Calculated properties

| compound | space group | case | functional | remark | result |
|---|---|---|---|---|---|
| SrCaMg4O6 | C2/m | +0.5% biaxial strain in the (001) plane | r²SCAN | - | atomic volume 11.9 Å3/atom |
| Ca2MgHgBi4 | I-4m2 | - | SOGGA | doubtful: it includes the strain energy of another functional's geometry | E_f -0.48 eV/atom |
| ZrIrGa5 | P4/mmm | - | GGA-PBEsol | - | atomic volume 16.8 Å3/atom |
| CuAgSbO3 | Pc | - | GGA-PBEsol | - | calculated E_gap 1.14 eV |